DFT results

Task: estimate the r2SCAN+rVV10 result for a loss peak (mostly the antisymmetric C-H stretch of CH3 bonded to Si) in the infrared difference spectrum (after less before, reacting groups only, field normal to the surface, 20 cm-1 line width) of the step O-SiMe3* + AlCl3 → O-AlCl2* + SiMe3Cl (earlier: SiMe3(NMe2) binds at O-H and loses NMe2 as HNMe2) on alpha-cristobalite SiO$_{2}$ (101) surface carrying 4.9 × 10¹⁴ single silanols/cm² (1.6 nm² per periodic cell) (remark: not checked against measurements; the product may have lower forms).
Answer: infrared intensity lost (per cell, as that of one line of the same height) 16 km/mol

Q: What does r2SCAN on HSE06 geometries give for Ge at the Zr position paired with Ge at the Zr position in monoclinic ZrO$_{2}$ in P2$_{1}$/c (charge +1, spin 1/2, about Ci symmetry, nucleus: Zr with 7 O at 2.02 to 2.72 Å, 2.72 Å from the atom with the most spin, mean of 2 alike) (remark: the isotropic part is numerically unsure by about 3 MHz; the isotropic part lacks core polarization; in a test radical the isotropic part was over 25% off the all-electron value)?
A: The isotropic ⁹¹Zr hyperfine coupling a is 1.11 MHz.

Task: estimate the r2SCAN ΔSCF result for an O atom (of a hydroxyl; neighbours Ga at 1.93 Å (which has 5 O), Zn at 2.04 Å (5 O); H at 0.984 Å; 0.98 Å from the defect) at interstitial H (charge -1; as a hydroxyl; nearest metals Zn at 2.6 Å, Ga at 2.6 Å, Zn at 2.7 Å, Zn at 2.8 Å and Ga at 2.9 Å) in amorphous Ga-Zn oxide (Ga:Zn = 1:1) (remark: a learned potential made the glass; metals trap two of the electrons; without the cell's charged background, about 0.2 eV higher per unit of positive charge).
Answer: core-level O 1s binding-energy shift (relative to its element's mean in the defect-free film) 0.13 eV

Q: What does HSE06 give for an O interstitial paired with Zr at the Hf position in monoclinic HfO$_{2}$ in P2$_{1}$/c (charge -1, spin 1/2, about C1 symmetry, nucleus: O with 3 Hf at 2.05 to 2.10 Å, 4.44 Å from the atom with the most spin) (remark: this charge is never the stable one)?
A: The principal ¹⁷O hyperfine value (smallest in size) is -1.95 MHz, the principal ¹⁷O hyperfine value (middle in size) is -2.10 MHz, the principal ¹⁷O hyperfine value (largest in size) is -11.1 MHz and the core-polarization part of the isotropic ¹⁷O hyperfine coupling is 2.36 MHz.

Task: estimate the r2SCAN result for decohesion at a (100) layer of manganese atoms substituting for molybdenum in cubic Mo in Im$\bar{3}$m (Mn areal density 2.52 nm⁻², i.e. 1 per 4 in-plane primitive cells, uncharged cell, interlayer spacing 1.58 Å at the cut) (remark: r2SCAN probably overstates the clean faces' magnetism).
Answer: rigid separation energy (at a rigid opening of 0.25 Å) 0.407 J/m², rigid separation energy (at a rigid opening of 0.45 Å) 1.085 J/m², rigid separation energy (at a rigid opening of 0.65 Å) 1.877 J/m², rigid separation energy (at a rigid opening of 0.9 Å) 2.853 J/m², rigid separation energy (at a rigid opening of 1.4 Å) 4.423 J/m² and rigid separation energy (at a rigid opening of 2.2 Å) 5.884 J/m²

Q: What does HSE06 (relaxed in HSE06) give for interstitial O in amorphous InGaZnO4 (mean over sites, Fermi level at the conduction band minimum, against ½O2) (remark: a learned potential made the glass; not checked against measurements, and a related check on crystals missed)?
A: The formation energy (charge -1) is 0.30 eV.

Task: estimate the HSE06 result for Zn at the Al position paired with Ca at the Al position in sapphire (Al$_{2}$O$_{3}$) (charge -1, spin 1/2, about C1 symmetry, nucleus: Al with 6 O at 1.82 to 1.97 Å, 1.97 Å from the atom with the most spin) (remark: the isotropic part lacks core polarization).
Answer: principal ²⁷Al hyperfine value (smallest in size) -14.9 MHz, principal ²⁷Al hyperfine value (middle in size) -16.1 MHz and principal ²⁷Al hyperfine value (largest in size) -17.1 MHz

Task: estimate the harmonic transition-state theory on optB88-vdW//rev-vdW-DF2 result for the reaction Pt(CH2CHCH2)2* → Pt(CH2CHCH2)* + CH2CHCH2* on Si-terminated PtSi(011) (axes b < a < c) precovered with 3.8 CH2CHCH2 per nm² (slab cell with a surface area of 1.58 nm²) (remark: the same calculation in rev-vdW-DF2 missed its lab check on clean surfaces' barriers; the layer rearranges into a higher form than its reference, and a lower one may exist; any barrier to entering the layer is left out; no saddle, and the path may rise further; may be too fast, as any rise to the separated fragments isn't counted).
Answer: log10 of the reaction probability per collision from the gas (300 °C, if the layer doesn't block it) 0.0

Q: What does r2SCAN+rVV10//rev-vdW-DF2 give for HCHO/NiAl(100) (Al-terminated) (remark: the same calculation in rev-vdW-DF2 missed its lab check)?
A: The adsorption energy (negative if bound) is -2.97 eV and the formation energy (against CH4(g), H2O(g) and H2(g)) is -0.36 eV.

Task: estimate the PBE0-D4//rev-vdW-DF2 result for solid C2H9B3Cl2N4 (SMILES CN(C)B1NB(Cl)NB(Cl)N1) (molecular crystal, space group P-1, 4 formula units per primitive cell) (remark: the same calculation in rev-vdW-DF2 missed its lab check on differences between like compounds).
Answer: static sublimation energy (no vibrations) 90.1 kJ/mol, sublimation enthalpy at 298 K 84.7 kJ/mol and D4 dispersion part of the static sublimation energy 86.9 kJ/mol

Q: What does RPBE//rev-vdW-DF2 give for the reaction AlH3(N(CH3)3)* → AlH2(N(CH3)3)* + H* on Rh(111) precovered with 6.0 Cl per nm² (1.01 nm² cell) (remark: an adsorbed state may be short-lived; it may split as it lands; the saddle has no imaginary mode on a rigid slab; the saddle is mainly another motion than the bond's breaking)?
A: The activation barrier from the adsorbed reactant is 0.07 eV.

Q: What does HISS give for an N dangling bond (backed by three Ga) with Se in place of the N near the interface of SiO2 on the polar faces of Al0.25Ga0.75N (1.1 Å into the Al0.25Ga0.75N from interface 2, the N face, (000-1), of Al0.25Ga0.75N against SiO2) (remark: one site in one model; a metastable level in HSE06; the defect moves or rebonds away from this site; the same calculation in HSE06 missed its lab check)?
A: The transition level above valence band of Al0.25Ga0.75N (+2/+1) is 1.90 eV and the transition level above valence band of Al0.25Ga0.75N (+1/0) is 1.40 eV.